Relaxed structures from a DFT study of randomly placed Ag atoms on Co sites in CoSi2 (Fm-3m); 2.9 per 100 lattice sites, or 9% of the Co sites

They can include metastable forms, forms that only their symmetry keeps from distorting, and reference structures, such as a clean host or a free molecule. Many lattices were held, and may come from another functional. Learned potentials proposed many of the starting structures, and made any amorphous part.

A periodic cell (6 Ag, 63 Co and 138 Si atoms), relaxed in PBEsol with the lattice free:
207
Lattice="5.3718 -8.0466 8.074 -10.7088 -8.0262 -2.6943 8.0183 -8.0275 -10.7199" pbc="T T T"
Si -1.485 -14.607 -12.065
Ag -0.056 -16.072 -10.662
Co 2.632 -13.351 -10.679
Co -2.727 -13.348 -10.68
Co 5.348 -10.698 -10.698
Co 7.988 -8.053 -10.651
Si -4.054 -14.726 -9.353
Si 6.683 -12.029 -9.352
Si 1.397 -17.492 -9.251
Si 3.928 -14.618 -9.284
Si -1.355 -12.011 -9.347
Si 1.303 -11.996 -9.331
Si 4.012 -12.008 -9.334
Si 4.006 -9.355 -9.346
Si 6.647 -9.381 -9.318
Si -1.481 -17.53 -9.227
Si -1.486 -14.588 -9.23
Si 1.377 -14.603 -9.236
Co -0.015 -18.762 -7.999
Co -2.703 -16.063 -8.004
Co 2.656 -16.05 -8.005
Co -5.365 -13.378 -8.045
Co -0.03 -13.356 -7.991
Co 5.354 -13.377 -8.02
Co -2.691 -10.692 -8.037
Co 2.674 -10.695 -8.012
Co 8.003 -10.74 -7.993
Co 5.34 -8.035 -7.997
Si 3.909 -17.472 -6.741
Si -1.359 -17.396 -6.653
Si -4.036 -14.708 -6.695
Si -1.351 -14.731 -6.655
Si 3.913 -14.611 -6.737
Si 6.796 -14.627 -6.749
Si -6.696 -12.056 -6.736
Si -4.01 -12.055 -6.713
Si 9.348 -12.084 -6.67
Si -1.363 -12.017 -6.682
Si 1.336 -12.03 -6.675
Si 4.006 -12.009 -6.67
Si -4.008 -9.354 -6.732
Si -1.329 -9.372 -6.713
Si 1.334 -9.354 -6.693
Si 4.014 -9.377 -6.674
Si 6.653 -9.368 -6.663
Si 4.001 -6.678 -6.69
Si 4.101 -19.988 -6.555
Si 1.304 -17.387 -6.643
Si 1.294 -14.701 -6.641
Si 6.678 -12.042 -6.647
Si 1.223 -19.996 -6.549
Co -2.682 -13.382 -5.365
Co -5.35 -10.715 -5.396
Co 0.003 -10.7 -5.367
Co -2.675 -8.026 -5.391
Co 2.691 -8.034 -5.366
Co 2.656 -18.738 -5.307
Co -0.01 -16.064 -5.336
Ag 5.359 -16.057 -5.297
Co 2.664 -13.364 -5.332
Co 8.044 -13.39 -5.316
Co 5.351 -10.713 -5.327
Si -4.118 -6.79 -4.17
Si -1.199 -6.803 -4.16
Si -4.01 -14.735 -4.053
Si -6.683 -12.079 -4.058
Si -4.014 -12.052 -4.055
Si -3.995 -9.391 -4.077
Si -1.329 -9.38 -4.068
Si 1.384 -6.686 -4.057
Si 1.319 -20.082 -3.953
Si 6.668 -20.058 -3.955
Si -1.339 -17.419 -4.012
Si 1.303 -17.387 -3.977
Si 9.398 -17.386 -3.978
Si -1.347 -14.712 -4.025
Si 1.32 -14.73 -4.002
Si 9.375 -14.729 -3.977
Si -1.327 -12.058 -4.042
Si 9.35 -12.066 -3.962
Si 1.331 -12.027 -4.018
Si 4.028 -12.037 -3.995
Si 6.685 -12.028 -3.986
Si -6.619 -9.49 -3.979
Si 1.382 -9.397 -4.042
Si 4.015 -9.363 -4.014
Si 6.686 -9.384 -3.985
Si 4.031 -6.709 -4.025
Si 1.369 -4.042 -4.046
Si 3.991 -20.061 -3.927
Si 3.904 -17.499 -3.858
Si 6.803 -17.494 -3.853
Si 3.895 -14.602 -3.877
Si 6.815 -14.627 -3.856
Si 11.939 -14.836 -3.847
Co -0.008 -18.739 -2.655
Co -2.673 -16.07 -2.71
Co -5.354 -13.387 -2.722
Co 0.01 -13.381 -2.698
Co -8.039 -10.737 -2.695
Co -2.667 -10.703 -2.722
Co 2.697 -10.719 -2.681
Co 0.069 -8.053 -2.731
Co -5.396 -8.037 -2.708
Co 5.354 -8.038 -2.677
Co 2.692 -5.356 -2.709
Ag -2.667 -5.346 -2.71
Co 5.351 -18.733 -2.608
Co 2.665 -16.055 -2.638
Co 8.061 -16.071 -2.615
Co 5.362 -13.386 -2.638
Co 10.693 -13.403 -2.605
Co 8.029 -10.72 -2.648
Si -4.099 -9.477 -1.468
Si -1.188 -9.491 -1.481
Si -1.344 -17.394 -1.368
Si -4.016 -14.732 -1.443
Si -1.313 -14.747 -1.4
Si -6.693 -12.09 -1.377
Si -4.008 -12.07 -1.408
Si -1.315 -12.054 -1.385
Si 1.366 -12.067 -1.354
Si -9.483 -9.507 -1.396
Si -6.648 -9.477 -1.417
Si 1.39 -9.385 -1.356
Si -1.076 -6.696 -1.374
Si 1.423 -6.704 -1.362
Si 4.03 -6.698 -1.364
Si -6.675 -6.597 -1.385
Si 1.373 -4.041 -1.371
Si 1.317 -20.055 -1.29
Si 1.349 -17.415 -1.322
Si 4.01 -17.385 -1.273
Si 6.713 -17.403 -1.262
Si 1.336 -14.709 -1.338
Si 4.034 -14.737 -1.293
Si 6.7 -14.727 -1.279
Si 9.377 -14.746 -1.267
Si 6.711 -12.063 -1.31
Si 4.019 -12.047 -1.332
Si 9.357 -12.047 -1.295
Si 4.038 -9.388 -1.347
Si 6.688 -9.375 -1.343
Si -4.212 -6.683 -1.335
Si 12.007 -14.728 -1.234
Si -4.118 -3.901 -1.224
Si -1.22 -3.911 -1.234
Si 1.237 -1.446 -1.246
Co -2.646 -13.378 -0.082
Co 0.018 -16.069 -0.017
Co 5.371 -16.068 0.036
Co 2.691 -13.391 0.005
Co 8.046 -13.4 0.034
Co -5.355 -10.72 -0.012
Co 0.036 -10.723 -0.022
Co 5.364 -10.726 -0.009
Ag -2.638 -8.041 -0.019
Co 2.696 -8.042 -0.027
Co 0.052 -5.344 0.004
Si -4.012 -14.732 1.059
Si -1.213 -17.529 1.219
Si -1.224 -14.625 1.196
Si -6.801 -11.985 1.235
Si -3.892 -11.978 1.204
Si 1.376 -14.735 1.317
Si 4.031 -14.721 1.332
Si -1.306 -12.055 1.306
Si 1.363 -12.053 1.316
Si 4.037 -12.062 1.32
Si 6.704 -12.058 1.332
Si 1.389 -9.375 1.32
Si 4.015 -9.392 1.298
Si 6.714 -9.402 1.295
Si 1.387 -6.714 1.327
Si 4.022 -6.705 1.289
Si 6.726 -14.747 1.366
Si 9.388 -12.076 1.364
Si -1.197 -9.474 1.421
Si -4.085 -9.44 1.423
Si -1.2 -6.59 1.435
Si 1.349 -4.048 1.368
Ag -2.679 -16.079 2.647
Co 5.341 -8.067 2.613
Ag -5.349 -13.406 2.685
Co -0.009 -13.385 2.671
Co 5.389 -13.396 2.673
Co -2.661 -10.725 2.689
Co 2.693 -10.708 2.666
Co 8.046 -10.734 2.667
Co 0.045 -8.036 2.691
Co 2.677 -5.377 2.676
Si 4.137 -11.961 3.909
Si 1.259 -11.949 3.918
Si 6.593 -9.496 3.881
Si 3.924 -6.817 3.896
Si -1.217 -9.457 3.964
Si 1.38 -9.362 4.043
Si 4.014 -9.384 4.02
Si -1.273 -14.623 4.116
Si -1.33 -12.05 4.052
Si 1.361 -6.703 4.055
Si -4.01 -14.754 4.259
Co -2.674 -13.362 5.436
Co 0.02 -10.713 5.396
Co 5.373 -10.713 5.37
Co 2.704 -8.042 5.388
Si 4.012 -9.383 6.735

A periodic cell (6 Ag, 63 Co and 138 Si atoms), relaxed in PBEsol with the lattice free:
207
Lattice="8.0397 8.0631 -5.3631 -10.6912 8.0371 -2.6781 0.0011 8.0267 13.3549" pbc="T T T"
Si -1.249 14.878 -6.794
Co 8.019 8.081 -5.361
Co 0.018 10.711 -5.342
Ag -2.653 13.42 -5.344
Si 6.583 6.852 -4.129
Si -3.865 9.395 -4.069
Si -6.789 11.988 -4.059
Si 4.002 6.74 -4.023
Si -1.276 9.34 -4.005
Si 1.364 9.383 -3.98
Si 4.008 9.43 -4.008
Si 6.702 9.449 -4.009
Si -3.977 11.865 -3.965
Si 1.372 12.073 -3.985
Si 4.037 12.074 -3.976
Si 1.378 14.766 -3.98
Si -3.983 15.022 -4.013
Si -1.205 11.951 -3.891
Si -1.214 14.887 -3.897
Co 2.682 5.387 -2.652
Co 0.027 8.035 -2.662
Co 5.34 8.117 -2.688
Co -8.053 10.729 -2.655
Co 2.681 10.746 -2.671
Co 0.019 13.422 -2.668
Ag -5.332 13.452 -2.66
Co -2.628 16.17 -2.661
Ag -5.333 8.019 -2.635
Co -2.614 10.676 -2.633
Si 3.907 6.864 -1.435
Si -4.009 17.487 -1.357
Si -1.317 4.019 -1.317
Si 1.306 4.038 -1.31
Si -1.301 6.704 -1.334
Si 1.323 6.713 -1.311
Si -9.395 9.403 -1.317
Si -1.277 9.353 -1.3
Si 1.347 9.408 -1.342
Si 4.004 9.444 -1.328
Si 6.701 9.486 -1.345
Si -1.283 12.074 -1.311
Si 1.354 12.077 -1.33
Si 4.026 12.093 -1.35
Si -1.295 14.772 -1.326
Si 1.374 14.762 -1.346
Si -1.281 17.471 -1.345
Si -3.911 4.089 -1.232
Si -6.771 6.603 -1.205
Si -3.883 6.611 -1.199
Si -3.881 9.438 -1.198
Si -6.787 9.47 -1.217
Si -6.778 11.995 -1.236
Si -3.888 11.978 -1.23
Si -3.862 14.893 -1.247
Co -2.665 2.686 0.023
Co -5.336 5.352 0.045
Co -0.003 5.369 0.013
Co -2.638 8.029 0.043
Co -8.024 8.053 0.024
Co 2.66 8.082 0.002
Co -5.333 10.723 0.015
Co 0.019 10.736 0.003
Co 5.353 10.761 -0.013
Co -2.645 13.42 -0.014
Co 2.691 13.42 -0.025
Co -5.333 16.105 -0.027
Co 0.034 16.101 -0.029
Co -2.652 18.788 -0.043
Si 1.317 6.718 1.327
Si -9.351 9.433 1.344
Si -1.312 9.395 1.338
Si 1.326 9.397 1.331
Si 4.023 9.431 1.301
Si -9.353 12.074 1.338
Si -6.683 12.067 1.346
Si -3.982 12.068 1.344
Si -1.324 12.068 1.332
Si 1.36 12.081 1.302
Si 4.016 12.09 1.309
Si 6.702 12.092 1.305
Si -6.657 14.738 1.297
Si -4.005 14.747 1.309
Si 1.351 14.744 1.301
Si -1.289 14.751 1.305
Si 4.037 14.753 1.284
Si -3.971 17.435 1.262
Si -1.322 17.429 1.283
Si 1.369 17.43 1.271
Si -1.326 20.104 1.288
Si -1.336 4.036 1.35
Si 1.301 4.044 1.357
Si -3.994 6.703 1.383
Si -1.332 6.688 1.362
Si 3.889 6.836 1.432
Si -6.667 9.384 1.372
Si -4 9.373 1.373
Co 2.679 10.741 2.633
Co -5.333 13.393 2.642
Co 0.024 13.405 2.636
Co 5.363 13.426 2.627
Co -2.639 16.076 2.615
Co 2.701 16.079 2.608
Co 0.008 18.759 2.614
Co -2.665 21.444 2.631
Co -0.003 2.706 2.689
Co -2.674 5.358 2.689
Co 2.662 5.375 2.674
Co -5.338 8.041 2.682
Co -0.003 8.043 2.661
Co -8.006 10.735 2.669
Co -2.66 10.723 2.657
Si -6.673 17.422 3.722
Si -3.897 17.514 3.827
Si 1.342 9.391 3.939
Si 4.005 9.397 3.916
Si 4.024 12.085 3.924
Si 6.704 12.092 3.946
Si -6.805 14.612 3.862
Si -3.865 14.623 3.863
Si 1.258 17.311 3.853
Si -3.98 20.121 3.938
Si -1.344 20.093 3.945
Si -1.349 4.037 4.017
Si -4.012 6.694 4.015
Si -1.332 6.704 3.997
Si 1.303 6.69 3.985
Si -6.68 9.375 4
Si -3.993 9.378 3.993
Si -1.344 9.376 3.986
Si -6.665 12.037 3.992
Si -4.004 12.031 3.987
Si -9.37 12.051 3.985
Si -1.308 12.054 3.962
Si 1.345 12.063 3.954
Si -1.298 14.73 3.971
Si 1.367 14.73 3.951
Si 4.029 14.737 3.964
Si 6.697 14.747 3.963
Si -1.308 17.404 3.956
Co -0.012 5.359 5.335
Co -2.669 8.033 5.319
Co 2.655 8.022 5.273
Co -5.336 10.71 5.322
Co 0.006 10.714 5.294
Co 5.372 10.75 5.255
Co -8.035 13.381 5.315
Co -2.636 13.373 5.303
Co 2.689 13.419 5.289
Ag -5.335 16.048 5.278
Co 0.025 16.066 5.299
Co 5.369 16.087 5.309
Co -2.663 18.732 5.29
Ag 2.699 18.733 5.313
Co 0.007 21.421 5.328
Si 1.222 9.262 6.536
Si 1.251 12.161 6.525
Si 4.117 12.171 6.521
Si -4.073 20.002 6.54
Si -4.009 9.363 6.633
Si -1.344 9.371 6.638
Si -6.69 12.016 6.627
Si -3.992 12.023 6.624
Si -1.284 14.715 6.633
Si 4.021 14.749 6.635
Si 6.697 14.754 6.63
Si -1.303 17.382 6.642
Si -1.248 19.971 6.556
Si -1.353 6.694 6.661
Si 1.313 6.673 6.653
Si -1.328 12.041 6.652
Si -6.792 14.617 6.734
Si -3.884 14.62 6.719
Si -9.397 14.697 6.651
Si 1.361 14.734 6.657
Si -3.886 17.458 6.732
Si 1.26 17.301 6.763
Si 4.141 17.319 6.78
Si 1.289 20.165 6.782
Si -6.691 17.369 6.853
Co -0.007 8.026 7.989
Co -2.65 10.702 7.975
Ag 2.666 10.717 7.985
Co -5.338 13.377 7.986
Co 0.021 13.393 7.993
Co 5.356 13.406 7.99
Co -8.058 16.037 8.034
Co -2.616 16.048 7.989
Co 2.692 16.07 8.008
Co -5.334 18.725 8.028
Si -3.901 9.255 9.207
Si -6.781 12.098 9.228
Si -3.9 12.104 9.241
Si -1.338 9.368 9.337
Si -1.321 12.044 9.323
Si -6.778 14.628 9.282
Si -3.888 14.642 9.259
Si -9.407 14.705 9.342
Si 1.351 14.751 9.337
Si -6.803 17.462 9.328
Si 1.218 9.262 9.446
Si 4.096 12.174 9.431
Si -1.284 14.719 9.355
Si 1.245 12.16 9.454
Co -0.01 10.716 10.686
Co -2.649 13.38 10.686
Si -1.334 9.379 12.012
Si 1.294 9.378 12.051

A periodic cell (6 Ag, 63 Co and 138 Si atoms), relaxed in PBEsol with the lattice free:
207
Lattice="10.7015 -2.6865 8.0787 2.6692 13.3811 -0.0088 -5.3556 2.6709 13.466" pbc="T T T"
Si 1.24 1.467 1.227
Si 3.902 11.92 1.207
Si 1.335 4.038 1.331
Si 1.334 6.692 1.341
Si 1.336 9.33 1.347
Ag 2.671 0.015 2.671
Co -0.008 2.698 2.695
Co 2.667 5.348 2.677
Co 2.663 10.687 2.671
Si -1.354 1.35 4.028
Si 1.337 4.044 4.015
Si 4.009 4.026 4.01
Si 6.657 6.645 3.992
Si 1.322 6.686 4.014
Si 3.995 6.676 4
Si 3.969 9.329 3.994
Si 1.312 9.359 4.023
Si 1.31 12.023 4.037
Si 1.227 1.447 4.122
Si 6.569 9.241 4.078
Si 3.882 11.937 4.122
Si 4.135 1.452 4.155
Si 6.699 12.06 4.229
Co 5.381 0.028 5.438
Co 2.685 2.685 5.384
Co 5.347 5.328 5.355
Co -0.007 5.366 5.368
Co 2.648 8.017 5.354
Co 8.032 7.991 5.376
Co -0.004 10.69 5.387
Co 5.322 10.697 5.384
Co 2.655 13.372 5.384
Si -1.461 1.228 6.626
Si -1.455 4.138 6.613
Si 1.435 4.127 6.615
Si 6.782 6.549 6.622
Si 3.904 6.583 6.594
Si 6.684 9.347 6.563
Si 3.875 9.437 6.623
Si 6.815 -1.217 6.712
Si 1.44 1.245 6.65
Si 9.381 1.344 6.732
Si 4.043 4.003 6.736
Si 6.694 3.986 6.725
Si 9.368 3.989 6.744
Si -1.346 6.707 6.729
Si 1.308 6.713 6.722
Si 9.481 9.243 6.699
Si 1.3 9.351 6.723
Si 1.316 12.015 6.732
Si 6.596 12.141 6.701
Si 4.036 1.372 6.776
Si 6.725 1.375 6.767
Si 9.39 6.634 6.764
Si 3.971 12.038 6.758
Co 2.672 0.002 8.098
Co 8.065 0.033 8.113
Ag -0.021 2.695 8.069
Co 5.362 2.685 8.09
Co 10.705 2.673 8.08
Co 8.026 5.331 8.088
Co 2.674 5.356 8.071
Co -0.011 8.021 8.07
Ag 5.327 7.983 8.099
Co 10.713 7.987 8.095
Co 2.653 10.691 8.078
Ag 8.047 10.696 8.129
Co -0.034 13.363 8.066
Si 9.375 -1.35 9.435
Si 4.046 1.364 9.438
Si 6.701 1.367 9.44
Si 9.378 1.366 9.44
Si 4.041 4.003 9.423
Si 6.694 3.989 9.443
Si 9.365 3.991 9.426
Si 9.382 6.643 9.443
Si -1.351 6.718 9.418
Si 1.306 6.71 9.413
Si -1.355 9.348 9.412
Si 1.298 9.349 9.42
Si 12.04 9.361 9.426
Si -1.342 12.028 9.415
Si 1.305 12.011 9.405
Si 3.98 12.032 9.413
Si -1.454 1.232 9.501
Si 1.431 1.258 9.525
Si -1.456 4.134 9.521
Si 1.436 4.123 9.53
Si 3.878 9.452 9.54
Si 6.814 -1.215 9.557
Si 3.898 6.571 9.561
Si 6.798 6.554 9.566
Si 9.479 9.222 9.571
Si 6.58 12.155 9.55
Si 6.689 9.327 9.672
Co -0.029 10.68 10.745
Co 2.653 13.371 10.744
Co 5.363 0.019 10.789
Co -2.7 2.684 10.759
Co 2.693 2.691 10.768
Co 8.028 2.682 10.785
Co 5.349 5.325 10.8
Co 10.697 5.324 10.768
Co -0.009 5.374 10.767
Co -2.684 8.026 10.761
Co 2.644 8.01 10.785
Co 8.048 7.98 10.836
Co 5.33 10.703 10.8
Co 10.711 10.694 10.783
Si 1.315 12.014 12.046
Si -1.348 1.337 12.053
Si 1.343 1.346 12.077
Si 9.352 1.337 12.097
Si 4.033 1.366 12.112
Si 6.688 1.353 12.129
Si -4.019 4.018 12.093
Si -1.351 4.034 12.089
Si 1.351 4.039 12.109
Si 4.017 4.006 12.141
Si 6.69 3.998 12.135
Si 9.357 4.015 12.119
Si 9.375 6.646 12.148
Si -1.351 6.702 12.102
Si 1.322 6.685 12.133
Si 4.001 6.669 12.14
Si 1.29 9.339 12.091
Si 4 9.33 12.114
Si -1.352 9.354 12.107
Si -1.366 12.006 12.083
Si 3.983 12.045 12.056
Si 6.703 12.042 12.112
Si 9.354 12.036 12.129
Si -1.355 14.722 12.074
Si 6.684 6.651 12.164
Si 6.68 9.35 12.164
Si 9.374 9.355 12.156
Co 0.012 2.699 13.394
Co -2.685 5.373 13.438
Co 2.637 10.666 13.408
Co -0.033 13.347 13.391
Co 5.362 13.403 13.405
Co 8.01 -0.001 13.459
Co -5.353 2.677 13.464
Co 5.352 2.681 13.479
Co 2.673 5.347 13.466
Co 8.024 5.33 13.48
Co -0.023 8.014 13.457
Co 5.344 7.995 13.462
Co -2.69 10.677 13.451
Co 8.032 10.695 13.459
Si 4.011 12.024 14.544
Si 1.321 14.719 14.535
Si 1.199 11.908 14.648
Si 1.45 1.463 14.662
Si -1.237 4.13 14.668
Si 3.888 9.234 14.686
Si 6.793 9.235 14.712
Si 6.783 12.151 14.685
Si 6.669 1.337 14.813
Si 4.031 1.36 14.808
Si 1.357 4.032 14.802
Si 4.013 4.013 14.813
Si 6.679 4.011 14.818
Si 4.01 6.648 14.817
Si 6.678 6.644 14.818
Si -1.349 6.707 14.804
Si 1.324 6.677 14.796
Si 9.358 6.671 14.81
Si -1.366 9.343 14.787
Si 1.301 9.32 14.788
Si 9.366 9.334 14.81
Si -1.379 12.004 14.777
Si 9.351 12.04 14.81
Co -0.001 5.341 16.143
Co 2.662 8 16.143
Co -0.023 10.681 16.128
Ag 5.356 10.679 16.14
Ag 2.67 13.381 16.11
Co 5.343 0.004 16.16
Co 2.669 2.672 16.156
Co 8.009 2.687 16.154
Co 5.342 5.337 16.16
Co 8.023 7.99 16.154
Si 6.666 1.347 17.494
Si 4.035 1.361 17.511
Si 1.362 4.038 17.504
Si 4.018 4.009 17.507
Si 6.676 4.007 17.502
Si 4.006 6.646 17.5
Si 6.679 6.648 17.504
Si 1.338 6.665 17.492
Si 9.344 12.026 17.486
Si 1.45 1.445 17.619
Si 3.917 9.212 17.602
Si 6.778 9.226 17.612
Si 6.786 12.147 17.619
Si 4.022 12.054 17.693
Co 8.013 10.683 18.846
Co 5.352 2.682 18.852
Co 2.681 5.344 18.853
Co 5.346 7.983 18.864
Co 5.37 13.397 18.898
Si 4.051 1.358 20.223
Si 6.683 4.02 20.187
Si 6.683 6.656 20.196
Si 6.69 9.334 20.216
Si 6.709 12.016 20.232
